At the transition-state theory on r²SCAN+rVV10 level, one Ne atom in amorphous-phase SiO₂ (remark: a learned potential made the glass; uncertain by an order of magnitude or more) shows a decadic logarithm of the gas permeability coefficient in mol/(m s Pa), low-concentration limit, 200 °C, median of 5 model cells of -16.7, a decadic logarithm of the gas permeability coefficient in mol/(m s Pa), low-concentration limit, 400 °C, median of 5 model cells of -15.8 and a decadic logarithm of the gas permeability coefficient in mol/(m s Pa), low-concentration limit, 900 °C, median of 5 model cells of -14.9. According to HSE06, Co on Ge's site in diamond-cubic Ge (Fd-3m) (net spin 0 μB at charge +1 and 1 μB at charge 0) (remark: may be a broken-symmetry spin state; one charge would lose its carrier to a band; this level is far from its measurements; such barriers missed their lab check, and real ones can be far lower) has a classical barrier to hole trapping by the defect in charge state 0, from configuration-coordinate curves of 0.53 eV and a Marcus hole-capture barrier, q = 0 of 0.59 eV. At the r²SCAN+rVV10 level, antipolar orthorhombic (Pbca) ZrO₂ doped with 6.25 cat.% Al, charge-compensated by oxygen vacancies on 1.56% of the O sites (polar-phase (001) in-plane lattice, ε∥ = +1%, this phase in its lowest-energy epitaxial orientation, single quasirandom Zr₃₀Al₂O₆₃ supercell) shows a mean qB(Al) of 2.59 e, a mean qB(Zr) of 2.69 e and a mean qB(O) of -1.36 e. At the r²SCAN level, Ir (Fm3̄m, cubic) (stretched along [100] with all other stress components relaxed to a constant 2 GPa hydrostatic tension, stress and strain in excess of their hydrostatic values) shows a transverse strain ε⊥ orthogonal to [010] and the load under an applied tensile strain of 1% of -0.3 %, a transverse strain ε⊥ orthogonal to [010] and the load under an applied tensile strain of 2.5% of -0.6 %, a transverse strain ε⊥ orthogonal to [010] and the load under an applied tensile strain of 5% of -1.2 %, a transverse strain ε⊥ orthogonal to [010] and the load under an applied tensile strain of 7.5% of -1.8 % and a transverse strain ε⊥ orthogonal to [010] and the load under an applied tensile strain of 10% of -2.3 %. According to one-shot HSE06 on r²SCAN+rVV10 orbitals and geometries, an unsupported (110) nanosheet comprising 8 cationic layers of orthorhombic Pca21-HfO₂ (P ∥ c, 3 NH₃(ads) per face, 36 Å² cell) (remark: not checked against measurements) has a surface formation energy (mean of both faces, relative to the crystal and free NH3 at 0 K) of 0.33 J m⁻², an E_rel w.r.t. monoclinic P21/c bulk and NH₃(g) at 0 K of 166.0 meV per cation, a relative energy of the parent bulk polymorph, referenced to bulk monoclinic P21/c of 71.9 meV per cation and an energy of adsorption on the initially bare film, per NH₃ (negative when energetically favoured) of -1.018 eV. At the B3LYP-D4/C-PCM with no outer waters level, aqueous [HfCl(OH)2(H2O)4]⁺ (pentagonal bipyramidal, singlet) shows a highest harmonic frequency of 3844 1/cm. According to ωB97M-V/SMD//B3LYP-D4 with 12 explicit outer waters plus a DLPNO-CCSD(T) correction found without them, the aqueous equilibrium [Ir(OH)(H2O)5]²⁺ ⇌ [Ir(OH)2(H2O)4]⁺ + H⁺ (remark: the same calculation in ωB97M-V/SMD missed its lab check; the method's mean absolute error on like measurements is 1.9 log units) has a pK_a at 25 °C of 3.4. According to HSE06 on r²SCAN geometries, an In atom (bonded to 6 O; 2.47 Å from the defect) at interstitial H (charge -1; as H on metal; nearest metals Zn at 1.6 Å, In at 2.3 Å, In at 2.5 Å, Zn at 2.8 Å and In at 3.1 Å) in amorphous In-Zn mixed oxide with a molar In-to-Zn ratio of 1:2 (remark: such values missed their lab check, which had only other elements; a learned potential made the glass; the structure isn't a minimum in HSE06; usually not the lowest form at this charge; includes a lasting rearrangement of the glass) has an indium-115 quadrupolar coupling C_Q of 168 MHz. According to HSE06 at r²SCAN's lattice, a complex of a Ga-on-In substitution and a N-on-O substitution in bixbyite In₂O₃ (Ia3̄, cubic) (charge -1, C1 symmetry, local vibrational mode: the only one) (remark: its lab check passed, but had no case like this) has a harmonic frequency ω of 696 1/cm. At the r²SCAN + transition-state theory with a kT/h prefactor level, an N vacancy close to the Si₃N₄/Al₀.₂₅Ga₀.₇₅N interface for the two polar orientations of Al₀.₂₅Ga₀.₇₅N (1.4 Å into the amorphous Si3N4 from interface 2, the N face, (000-1), of Al0.25Ga0.75N against Si3N4, total charge +2, reaction: H in the N vacancy → the vacancy + H on a nearby anion) (remark: one path at one site in one model; not checked against measurements) shows a log10 of the forward rate constant (s⁻¹) from the ZPE-corrected barrier at 125 °C of 0.5, a log10 of the forward rate constant (s⁻¹) from the ZPE-corrected barrier at 400 °C of 5.8, a log10 kr (s⁻¹, ZPE-corrected, T = 125 °C) of -15.8 and a log10 kr (s⁻¹, ZPE-corrected, T = 400 °C) of -3.9. At the r²SCAN+rVV10 level, H2 adsorbed on a full inhibitor layer of ethanol (bound by EtOH → C2H5O* + ½ H2; 5.9 per nm²) on bare Mo(110) (1.54 nm² cell) (remark: this method missed its lab check on layers' densities and losses; the reference surface relaxed to a lower form) shows an adsorption energy for molecular (undissociated) adsorption, negative if favourable of -0.04 eV. At the optB88-vdW//r²SCAN+rVV10 level, bis(ethylbenzene)molybdenum adsorbed on a full inhibitor layer of butylphosphonic acid (bound by BuPO3H2 → PC4H10O3* + ½ H2; 5.6 per nm²), less one molecule per cell, on bare TiN(100) (1.78 nm² cell) (remark: not checked against measurements; its electronic state is in doubt) shows an adsorption energy for molecular (undissociated) adsorption, negative if favourable of -0.78 eV.